crystal  method  remark  result
*PH₂ → *PH + *H on RuAl(100) (Al-terminated)  harmonic transition-state theory on RPBE//rev-vdW-DF2  the saddle has no imaginary mode on a rigid slab  log10 of the forward rate constant in s⁻¹ (200 °C) 7.4; log10 of the forward rate constant in s⁻¹ (300 °C) 8.3; log10 of the forward rate constant in s⁻¹ (400 °C) 9.0; log10 of the backward rate constant in s⁻¹ (300 °C, per site at unit coverages) 8.8
reaction SiCH3* → CH3* + Si* on Si-terminated TiSi(210) (axes b < c < a)  harmonic transition-state theory on r2SCAN+rVV10//rev-vdW-DF2  the same calculation in rev-vdW-DF2 missed its lab check on barriers  log10 of the forward rate constant in s⁻¹ (200 °C) 3.1; log10 of the forward rate constant in s⁻¹ (300 °C) 5.0; log10 of the forward rate constant in s⁻¹ (400 °C) 6.3; log10 of the backward rate constant in s⁻¹ (300 °C, per site at unit coverages) 7.3
SiH₃SiH₂SiH₂(a) → SiH₃SiH₂(a) + SiH₂(a) on the (110) face of CsCl-prototype RuSi terminated by both Ru and Si  harmonic transition-state theory on RPBE//rev-vdW-DF2  an adsorbate has partly split; the barrier may be too low, as DFT didn't follow the whole path  log10 of the forward rate constant in s⁻¹ (200 °C) 4.2; log10 of the forward rate constant in s⁻¹ (300 °C) 5.8; log10 of the forward rate constant in s⁻¹ (400 °C) 6.9
*AlBr₂ → *AlBr + *Br over W(110)  harmonic transition-state theory on RPBE//rev-vdW-DF2  a bond is so stretched that an adsorbate may be little more than its pieces; the barrier may be far too high, as the path may not begin at the reactant's lowest pose; the path may not begin at the reactant's pose; the saddle is mainly another motion than the bond's breaking  log10 of the forward rate constant in s⁻¹ (200 °C) 5.9; log10 of the forward rate constant in s⁻¹ (300 °C) 7.0; log10 of the forward rate constant in s⁻¹ (400 °C) 7.8